Relaxed structures from a DFT study of a free-standing (101) film of 5 cation layers cut from tetragonal (P42/nmc) ZrO2; indexed on a 3.6 × 3.6 × 5.2 Å cell, with 1 × (O replaced by 2 Cl) on each face per 45 Å² cell

They can include metastable forms, forms that only their symmetry keeps from distorting, and reference structures, such as a clean host or a free molecule. Many lattices were held, and may come from another functional. Learned potentials proposed many of the starting structures, and made any amorphous part.

A film (4 Cl, 38 O and 20 Zr atoms), relaxed in r2SCAN+rVV10:
62
Lattice="7.1895 0 0 3.5947 6.3247 0 0 0 31.1" pbc="T T F"
Cl 2.281 1.833 6.991
Cl 6.841 0.124 7.963
O 3.679 0.206 9.045
O 5.372 3.613 9.07
O 8.891 3.758 9.126
Zr 1.861 1.509 9.343
Zr 7.112 4.601 9.615
Zr 5.293 1.463 9.787
Zr 3.549 4.505 9.778
O 7.232 2.097 10.244
O 3.476 2.397 10.285
O 5.135 5.94 10.392
O 9.255 5.9 10.601
O 7.118 4.469 11.621
O 3.669 4.401 11.82
O 5.317 1.739 11.93
O 1.794 1.615 12.153
Zr 5.339 5.752 12.513
Zr 7.177 2.532 12.578
Zr 8.977 5.705 12.622
Zr 3.529 2.519 12.652
O 3.601 0.215 13.207
O 7.128 0.283 13.165
O 8.923 3.824 13.447
O 5.471 3.839 13.492
O 3.574 2.39 14.676
O 7.211 2.367 14.675
O 5.354 5.975 14.937
O 8.98 5.953 14.981
Zr 3.558 0.481 15.546
Zr 5.373 3.69 15.524
Zr 7.179 0.5 15.577
Zr 8.959 3.652 15.56
O 7.166 4.549 16.122
O 3.573 4.494 16.168
O 5.374 1.779 16.408
O 1.817 1.789 16.45
O 7.264 0.324 17.613
O 3.541 0.335 17.651
O 5.407 3.939 17.93
O 8.921 3.893 17.908
Zr 5.327 1.651 18.437
Zr 1.782 1.623 18.544
Zr 7.18 4.785 18.493
Zr 3.546 4.736 18.576
O 3.583 2.545 18.943
O 7.121 2.421 19.177
O 9.059 6.09 19.284
O 5.33 6.022 19.483
O 7.465 4.586 20.507
O 3.345 4.549 20.705
O 5.275 1.772 20.816
O 1.841 2.066 20.862
Zr 7.09 2.701 21.32
Zr 8.946 5.986 21.321
Zr 5.316 5.888 21.492
Zr 3.662 2.657 21.758
O 3.502 0.407 21.972
O 7.172 0.552 22.035
O 5.481 3.961 22.064
Cl 8.649 4.043 23.14
Cl 4.086 2.326 24.109

A film (4 Cl, 38 O and 20 Zr atoms), relaxed in r2SCAN+rVV10:
62
Lattice="7.1895 0 0 3.5947 6.3247 0 0 0 30.6" pbc="T T F"
Cl 5.891 1.815 6.988
Cl 3.267 0.101 7.961
O 7.289 0.184 9.037
O 8.981 3.593 9.069
O 5.312 3.738 9.123
Zr 5.47 1.487 9.339
Zr 3.533 4.581 9.61
Zr 1.711 1.444 9.783
Zr 7.16 4.483 9.778
O 3.652 2.078 10.239
O 7.083 2.373 10.284
O 8.748 5.921 10.396
O 5.676 5.882 10.595
O 3.548 4.449 11.618
O 7.271 4.381 11.817
O 1.739 1.723 11.925
O 5.396 1.601 12.162
Zr 8.948 5.737 12.521
Zr 3.592 2.521 12.567
Zr 5.396 5.683 12.611
Zr 7.137 2.498 12.66
O 7.216 0.202 13.187
O 3.542 0.257 13.182
O 5.347 3.81 13.457
O 9.075 3.826 13.482
O 3.606 2.358 14.66
O 7.197 2.372 14.686
O 8.973 5.972 14.936
O 5.391 5.924 14.985
Zr 8.995 3.643 15.517
Zr 3.585 0.493 15.558
Zr 7.182 0.462 15.565
Zr 5.381 3.674 15.567
O 3.574 4.514 16.154
O 7.206 4.501 16.151
O 1.809 1.776 16.436
O 5.394 1.763 16.407
O 3.562 0.327 17.639
O 7.227 0.324 17.629
O 8.985 3.848 17.943
O 5.391 3.924 17.895
Zr 5.387 1.596 18.441
Zr 1.8 1.639 18.533
Zr 7.216 4.745 18.528
Zr 3.564 4.742 18.552
O 3.637 2.482 19.11
O 7.145 2.469 19.119
O 8.999 6.039 19.29
O 5.381 5.996 19.417
O 3.326 4.555 20.626
O 7.47 4.552 20.598
O 5.387 1.713 20.706
O 1.801 2.074 20.802
Zr 7.082 2.637 21.427
Zr 5.373 5.854 21.41
Zr 8.981 5.984 21.368
Zr 3.708 2.624 21.469
O 3.493 0.46 21.888
O 7.269 0.479 21.924
O 5.401 3.945 21.968
Cl 8.966 3.887 23.168
Cl 5.311 1.741 23.612
